Calculated properties

Task: estimate the r2SCAN+rVV10 result for CrI3Rb in C2/c, monoclinic.
Answer: crystallographic density D_x 4.55 g/cm³, energy above the lowest-energy combination of other phases 6 meV per atom and cohesive energy of the solid 2.82 eV/atom

Q: What does DD-RSH-CAM with spin-orbit coupling give for BrNaPbSe in P4/nmm, tetragonal?
A: The calculated band gap is 1.20 eV.

Q: What does r2SCAN give for MoReO5 in Amm2?
A: The mean atomic volume is 12.8 Å³ per atom.

Q: What does HSE06 give for A-type yttrium(III) oxide?
A: The calculated minimum direct band gap is 6.08 eV, the crystallographic density D_x is 5.57 g/cm³ and the energy above the lowest-energy combination of other phases is 72 meV per atom.
Measurements on Y2O3 (Ia-3) find a band gap of 5.7 eV and a density of 5.031 g/cm³ (theoretical density of full-dense solid).

Q: What does r2SCAN give for gold dioxide (AuO2) in P42/mnm, tetragonal?
A: The mean atomic volume is 11.8 Å³ per atom.

Q: What does r2SCAN give for BaAuPb3 in Cmmm?
A: The frequency of the highest optical mode at q = 0 neglecting LO–TO splitting is 133 cm⁻¹ and the lowest optical phonon frequency is -38 cm⁻¹.

Q: What does HSE06 give for Na2Ca3CuSb3 in Amm2?
A: The calculated band gap is 1.22 eV.

Task: estimate the r2SCAN+rVV10 result for KTl2BiCl6 in R-3.
Answer: lowest optical phonon frequency 36 cm⁻¹ and highest phonon frequency 263 cm⁻¹

Task: estimate the r2SCAN result for AuCu2In3Y3 in P-62m, hexagonal.
Answer: net spin moment 0.00 μ_B/atom

Q: What does r2SCAN give for GePb3S4 in Pm-3m, cubic?
A: The mean atomic volume is 25.2 Å³ per atom.

Q: What does r2SCAN give for INOPr2 in I-4m2, tetragonal (remark: 4f moments left out)?
A: The net spin moment is 0.00 μ_B/atom.

Q: What does optB86b-vdW give for F6I2Sb in Fmmm, orthorhombic?
A: The mean atomic volume is 20.9 Å³ per atom.

Q: What does r2SCAN+rVV10 give for BiYZr in I4/mmm, tetragonal?
A: The mean atomic volume is 26.3 Å³ per atom.

Q: What does DD-RSH-CAM with spin-orbit coupling give for Cl3Ge in R-3, rhombohedral?
A: The calculated band gap is 6.98 eV.

Task: estimate the rev-vdW-DF2 result for Br2CdSb2 in R-3m, rhombohedral.
Answer: ΔE_f -0.47 eV/atom

Q: What does r2SCAN give for La2Hg6Cd8Zn3 in R-3m (no spin)?
A: The mean atomic volume is 21.9 Å³ per atom.